{"compound": "Sn3Si2Ge", "space_group": "Imm2, No. 44", "system": "-1.5% isotropic strain within the (001) plane", "method": "GGA-PBEsol", "remark": "without LO-TO splitting", "highest zone-center phonon [cm-1]": 388}